1. Ir4Rh4Zn4Al3Ge (P-42m): r²SCAN density of states within about 0.4 eV of the Fermi level 0.222 states/eV per atom
2. Ag3Au4Pd (I4/mmm), biaxial ε∥ = -1.2%, (001) plane: r²SCAN volume 17 Å³/atom